DFT results

At the PBE+D3(BJ) level, β-trisilicon tetranitride (started as P63) (remark: doubtful: it includes the strain energy of another functional's geometry) shows an energy per atom referenced to the I-43d structure of -74.25 meV per atom.